First-principles data

compound  symmetry  case  theory  result
BaPdV2O8  P-3, trigonal  at 600 K  r²SCAN  lattice thermal conductivity 1.6 W/(m K); isotopically pure lattice thermal conductivity 1.6 W/(m K); lattice thermal conductivity in 100 nm grains 1.4 W/(m K); lattice thermal diffusivity 0.59 mm²/s; isochoric heat capacity 2.65 MJ/(m³ K); heat capacity weighted anharmonic linewidth percent of frequency 5.6
LuAlO3  Pnma, orthorhombic  n-type conduction  HSE06 with spin–orbit coupling  Seebeck coefficient at 900 K (doping 1e+18 per cm³) -568 μV/K; Seebeck coefficient at 900 K (doping 1e+19 per cm³) -373 μV/K; Seebeck coefficient at 900 K (doping 1e+20 per cm³) -202 μV/K; Seebeck coefficient at 900 K (doping 1e+21 per cm³) -115 μV/K